Simulation summary

At the DFT (PBEsol) level, a neutral nitrogen-site vacancy (V_N) (site 4 of 6) in monoclinic In2GaN3 in Pm (24 atoms per supercell, pure elements as reference) shows a defect formation enthalpy ΔHf of 2.00 eV.
According to optB88-vdW, a neutral boron interstitial (B_i) in rocksalt HfN (54-atom host supercell, Hf-rich regime) (remark: doubtful: it includes the strain energy of another functional's geometry) has a defect formation enthalpy ΔHf of 3.41 eV.